Calculations on Na2Ga2TeSe3 (C2) with HSE06 (remark: without LO-TO splitting) yield a highest phonon wavenumber at q = 0 (without LO–TO splitting) of 249 cm-1.
Calculations on the Hf-Ti-Mo-Pt compound HfTiMoPt (P4mm) with PBEsol yield a cell volume per atom of 16.5 Å3/atom.